First-principles data

Within r2SCAN meta-GGA, a Ti-for-Cu substitution in cubic Cu2O (cuprous oxide) (space group Pn-3m, #224) (remark: this charge state isn't settled) is found to have a Q_Bader(Ti), q = +1 of 1.65 e.